ReMnF₆ (R3, #146) by r2SCAN+U → ΔHf -2.49 eV per atom
AgSrSb (P6₃/mmc, #194) by r2SCAN → ΔHf -0.88 eV per atom
BiPtSr (Pnma, #62) by r2SCAN → ΔHf -0.87 eV per atom
Mg(ClO₄)₂ (magnesium perchlorate) (P3̄, #147) by r2SCAN → ΔHf -0.53 eV per atom; vs experiment: Mg(ClO4)2 (P21/c): formation enthalpy = -135.97 kcal/mol (298 K)